Calculated properties

Within MACE-MPA-0 (machine-learned potential), trigonal CoIr2Sc3 [No. 164] (remark: without LO-TO splitting) is found to have a highest-frequency Γ mode without LO–TO splitting of 256 cm^-1.
A (10-10)-oriented film of Zn3RhCa2 (thickness ≈ 9 Å, indices referred to the ordered cell) was studied in HSE, where its work function equals 2.64 eV.
An atomically thin sheet of trigonal Na2H6PtO6 [No. 147] (layer count 2) was studied in r2SCAN+D3(BJ), where its ionization energy equals 5.00 eV.
Neutral V_P (site 4 of 4) in trigonal ordered Hf0.25Zr0.75P [No. 156] (32 atoms per supercell) was studied in r²SCAN, where its mean outward NN displacement Δr around the defect equals 0.025 angstrom and its maximum change in position of a host atom equals 0.069 angstrom.